DFT results

At the r²SCAN level, rhombohedral Ag6TeO8 in R-3, no. 148 shows a largest atomic magnetic moment of 0.34 μ_B, a magnetic polarization J of 0.00 T and a lowest energy among non-FM spin configurations, referenced to FM of -13 meV per magnetic atom.